First-principles data

Task: estimate the PBEsol result for rhombohedral V3Bi2 intermetallic (R-3m, no. 166).
Answer: E_form 0.10 eV per atom